Calculated properties

Mn9TiO20 (space group C2/m) | r2SCAN+U | mean Bader charge (Mn): 1.98 e | mean Bader charge (Ti): 2.37 e | mean Bader charge (O): -1.01 e
TlMgSbS3 (space group P21/m) | r2SCAN+rVV10 | energy of formation: -0.75 eV/atom
Pt(NH3)4Cl2·4NH3 (space group P21/c) | HSE06 | calculated least direct gap: 5.48 eV | calculated band gap with spin-orbit coupling: 5.16 eV | calculated least direct gap with spin-orbit coupling: 5.16 eV
Fr2AgBr5 (space group I4mm) | r2SCAN+rVV10 shifted to the HSE06 gap | refractive index at long wavelengths: 2.80 | electronic permittivity: 7.87 | refractive index at 589 nm: 1.21 | birefringence at long wavelengths: 1.031 | birefringence at 589 nm: 0.118 | onset of direct absorption at 1 per μm: 1.12 eV